Computed values

the reaction CH3N(CH2)CH2* → CH2N(CH2)CH2* + H* on Al/Cu-terminated η2-CuAl(001) (axes b < c < a) / r2SCAN+rVV10//rev-vdW-DF2 (remark: not checked against measurements) / ΔE of reaction with adsorbates at infinite separation: 0.83 eV
otherwise clean pseudomorphic Si0.5Ge0.5(001)-2×1 on Si (−2.0% in-plane strain), reaction BCl* → B* + Cl* (decomposition of an adsorbed fragment; the group's Cl moves to a surface Ge atom that is bonded to its site) bridging neighbouring atoms of two dimers in one row (Si and Si), lateral cell area of 2.36 nm² / HSE06-D3(BJ)//r2SCAN+rVV10 (remark: not checked against measurements; a state with two lone dangling bonds may have a lower, spin-polarized form; one random arrangement of the alloy; the reference surface relaxed to a lower form) / reaction energy (negative = exothermic): 0.58 eV
the reaction SiH2Cl2* → SiH2Cl* + Cl* on Si-terminated tetragonal WSi2(112) precovered with 12.9 O per nm², 1.24 nm² cell / r2SCAN+rVV10//rev-vdW-DF2 (remark: not checked against measurements; the surface itself rearranges; may include a further rebuilding of the surface) / ΔE of reaction with adsorbates at infinite separation: -0.34 eV
the reaction CFO* → CO* + F* on Pt(111) / r2SCAN+rVV10//rev-vdW-DF2 (remark: not checked against measurements) / ΔE of reaction with adsorbates at infinite separation: -0.27 eV
clean m-ZrO2(-111), etch step *OH + *OH → *O + H2O(g) (H2O forming from OH and a neighbouring OH; once the site has reacted with 2 HCl), A = 1.33 nm² per surface cell / HSE06-D3(BJ)//r2SCAN+rVV10 (remark: not checked against measurements; the initial surface may have a lower form) / ΔEr for forming the separated products: 2.88 eV / ΔE_rxn (to adsorbed products): 0.98 eV
NH3* + I* → NH2* + HI* step on the (110) surface of W / RPBE//rev-vdW-DF2 (remark: not checked against measurements) / ΔE of reaction with adsorbates at infinite separation: 1.62 eV
ZnF2 (110) with one ZnF2 unit added, ligand transfer F* + SiHCl(CH3)2 → Cl* + SiHF(CH3)2, which hands Cl to the added Zn atom (originally bonded to 5 F), A = 1.65 nm² per surface cell / r2SCAN+rVV10 (remark: not checked against measurements; the product has a lower form) / net reaction energy including product desorption, relative to the separated reactants: -0.36 eV / reaction energy of the product desorption step: 1.14 eV
reaction SiH2Cl2* → SiHCl2* + H* on Si-terminated IrSi(011) (axes b < a < c) precovered with 2.5 CH2CHCH2 per nm², lateral cell area: 1.57 nm² / RPBE//rev-vdW-DF2 (remark: not checked against measurements) / ΔE of reaction with adsorbates at infinite separation: -0.62 eV
mono-H-terminated Ge(111), one H per top-layer Ge, etch step (*Ge)SiCl3 + H(g) → *Ge• + SiHCl3(g) (H• breaking the last Si-Ge back bond, from the Si side), A = 1.25 nm² per surface cell / HSE06-D3(BJ)//r2SCAN+rVV10 (remark: not checked against measurements) / net reaction energy including product desorption, relative to the separated reactants: -0.71 eV / final-state energy before desorption, relative to the separated reactants: -1.20 eV / reaction energy of the product desorption step: 0.49 eV
amorphous-phase HfF4, ligand transfer F* + Sn(acac)2 → acac* + SnF(acac), which hands acac to a top Hf atom (originally bonded to 6 F), A = 1.39 nm² per surface cell / RPBE//r2SCAN+rVV10 (remark: not checked against measurements; one site of one small amorphous model) / net reaction energy including product desorption, relative to the separated reactants: -0.76 eV
bare Rh(111), reaction CCTBA → CO* + C11H10Co2O5* (dissociative adsorption), 0.99 nm² cell / r2SCAN+rVV10 (remark: not checked against measurements; other bonds change too; r2SCAN+rVV10's magnetism here may be an artefact) / reaction energy relative to the separated reactants: -6.73 eV
the reaction CCHCO* → CHC* + CO* on Ir(100) / rev-vdW-DF2 (remark: not checked against measurements) / ΔE of reaction with adsorbates at infinite separation: -1.25 eV
reaction Zr(N(CH3)2)2(Cp)* → Zr(N(CH3)2)(Cp)* + N(CH3)2* on Al-terminated D023-ZrAl3(110) / optB88-vdW//rev-vdW-DF2 (remark: this method puts whole depositions too far uphill) / ΔE of reaction with adsorbates at infinite separation: -0.74 eV
amorphous Ta3N5, reaction Ta-N + H2 → Ta-H + H-N of one molecule with one Ta-N bond, lowest found in a search over such bonds / r2SCAN+rVV10 (remark: this method missed its lab check on reaction energies; a learned potential made the glass; the search is unsure in glasses with a metal; the attacked bond doesn't fully break) / E(product) − E(empty glass) − E(free molecule): -0.37 eV
amorphous Si3N4 with 4.3 NH2 and 4.3 NH per nm², etch step (*N)SiF3 + H2O(g) → *NH + SiF3(OH)(g) (H2O breaking the last Si-N back bond; once the site has reacted with 2 HF), at the Si that starts bonded to F at 1.58, F at 1.58, F at 1.58 and N at 1.67 Å, whose 1.67 Å bond breaks, 1.16 nm² cell / r2SCAN+rVV10 (remark: not checked against measurements; its edge-sharing tetrahedra may be unusually reactive; one patch of a glass that a learned potential made; one site of one small amorphous model; the surface is metastable, as it has a lower form) / energy of the separated products relative to the separated reactants: 0.21 eV / adsorbed product complex energy with respect to the isolated reactants: -0.80 eV / energy required to desorb the volatile reaction product: 1.01 eV
reaction Cu(Cp)* → Cu* + (Cp)* on Cu(111) / optB88-vdW//rev-vdW-DF2 (remark: this method puts whole depositions too far uphill) / ΔE of reaction with adsorbates at infinite separation: 0.21 eV
elementary step Al(C2H5)2* + NiCl2* → Al(C2H5)2Cl* + NiCl* on Al-terminated NiAl(100) / optB88-vdW//rev-vdW-DF2 (remark: this method puts whole depositions too far uphill) / ΔE of reaction with adsorbates at infinite separation: 0.04 eV
α-cristobalite SiO2(101) with a single-silanol density of 4.9 nm⁻², reaction O-H* + ScCp3 → O-Sc(C5H5)2* + CpH (first ligand exchange), lateral cell size 1.63 nm² / rev-vdW-DF2//r2SCAN+rVV10 (remark: not checked against measurements) / energy of the separated products relative to the separated reactants: -1.04 eV / final-state energy with the by-product desorbed, referenced to the isolated reactants (best site found): -1.25 eV / reaction energy ΔE from non-interacting reactants to adsorbed products, desorption not included: -1.55 eV / energy cost of releasing the product molecule from the surface into the gas phase: 0.51 eV
amorphous phase of LaAlO3, reaction La-O + H2 → La-H + H-O of one molecule with one La-O bond, average of 3 typical bonds / r2SCAN+rVV10 (remark: this method missed its lab check on reaction energies; a learned potential made the glass; the search is unsure in glasses with a metal; at some sites the attacked bond doesn't fully break; at some sites it includes a lasting rearrangement of the glass) / E(product) − E(empty glass) − E(free molecule): 1.48 eV
reaction H2* → 2 H* on Ru(10-15) precovered with 3.0 tmm per nm², 1.35 nm² cell, tmm: trimethylenemethane / optB88-vdW//rev-vdW-DF2 (remark: not checked against measurements; the search may have missed a lower arrangement of the layer) / ΔE of reaction with adsorbates at infinite separation: -0.64 eV
reaction H2* + Br* → HBr* + H* on Mo/Si-terminated tetragonal MoSi2(110) / RPBE//rev-vdW-DF2 (remark: not checked against measurements) / ΔE of reaction with adsorbates at infinite separation: 1.39 eV
reaction Hf(CH3)2(Cp)* → Hf(CH3)(Cp)* + CH3* on Hf/N-terminated HfN(100) / optB88-vdW//rev-vdW-DF2 (remark: this method puts whole depositions too far uphill) / ΔE of reaction with adsorbates at infinite separation: 0.16 eV
NH* → H* + N* on Al-terminated Ni2Al3(10-11) / rev-vdW-DF2 (remark: not checked against measurements) / ΔE of reaction with adsorbates at infinite separation: -0.43 eV
chlorine-passivated Si(100)-2×1 surface with one chlorine atom on each dimer atom, etch step ClF(g) → Cl (on the site's neighbour Si and a further Si) + F (on the site's own Si), with the surface's Si-Si parted, and Si-Cl formed (the first reaction of ClF near the Si-Si dimer bond of (*Si)2(*SiCl)SiCl), 1.18 nm² slab model / RPBE//r2SCAN+rVV10 (remark: not checked against measurements; a ligand bridges two atoms, which the equation doesn't show) / reaction energy from separated reactants to product: -1.44 eV
the reaction CH3CH2OH* → CH3CH2O* + H* on Mo(110) precovered with 4.5 N(CH3)2 per nm², 1.12 nm² cell / optB88-vdW//rev-vdW-DF2 (remark: not checked against measurements; the layer rearranges into a higher form than its reference, and a lower one may exist) / ΔE of reaction with adsorbates at infinite separation: -1.59 eV
(10-10) surface of GaN with one NH2 bonded to each outermost gallium atom and one H to each outermost nitrogen atom, etch step *Ga + *NH + HCl(g) + H2O(g) → *Ga-Cl + *NH-H + H2O(g) (HCl splitting its H-Cl bond over Ga and NH, with H2O as the proton's relay), 0.99 nm² slab model / r2SCAN+rVV10 (remark: not checked against measurements) / energy of the separated products relative to the separated reactants: 0.87 eV
amorphous La2Si2O7, reaction La-O + H2S → La-SH + H-O of one molecule with one La-O bond, at one 2.51 Å bond picked as typical, with the attacked La bonded to 8 O, and the leaving O to 1 Si and 3 La at angles of 103°, 106° and 118° to the bond / r2SCAN on r2SCAN+rVV10 geometries (remark: the same calculation in r2SCAN+rVV10 missed its lab check on reaction energies; a learned potential made the glass; other bonds change too; the search is unsure in glasses with a metal; the molecule splits at another bond first; the attacked bond doesn't fully break; counted from a lower form of the glass) / E(product) − E(empty glass) − E(free molecule): 1.13 eV
the reaction CH3NH* → CH2NH* + H* on Si-terminated HfSi(210) (axes b < c < a) / RPBE//rev-vdW-DF2 (remark: not checked against measurements) / ΔE of reaction with adsorbates at infinite separation: 0.41 eV
AlN(10-10) surface passivated with one fluorine atom on every top-layer aluminum and one hydrogen atom on every top-layer nitrogen, etch step *Al + *NH2 + HBr(g) → *Al-Br + NH3(g) (HBr turning NH2 into NH3; once the site has reacted with 1 HBr), 0.93 nm² slab model / rev-vdW-DF2//r2SCAN+rVV10 (remark: not checked against measurements; includes the relief of any strain from the step before; the reference surface relaxed to a lower form) / energy of the separated products relative to the separated reactants: 0.47 eV / adsorbed product complex energy with respect to the isolated reactants: 2.41 eV
loss of one F atom from adsorbed SiF3 to the Co/Si-terminated CoSi2(110) surface, leaving SiF2* and F* / r2SCAN+rVV10//rev-vdW-DF2 (remark: not checked against measurements) / ΔE of reaction with adsorbates at infinite separation: 0.41 eV
clean InP(001) with the (2×4) mixed-dimer reconstruction, reaction Si2H6(g) → SiH3* + SiH3* (dissociative adsorption; SiH3 goes to the P atom and SiH3 to the In atom) at the two atoms of one dimer (bare In and bare P), lateral cell area of 2.77 nm² / HSE06-D3(BJ)//r2SCAN+rVV10 (remark: not checked against measurements) / reaction energy at the most stable site found, from separated reactants to product: -1.35 eV
SiHCl3(ads) → SiHCl2(ads) + Cl(ads) on TiSi2(111) (C54 phase, Si termination, Si precoverage 8.8 nm⁻²), lateral cell area: 1.36 nm² / optB88-vdW//rev-vdW-DF2 (remark: not checked against measurements) / ΔE of reaction with adsorbates at infinite separation: -0.43 eV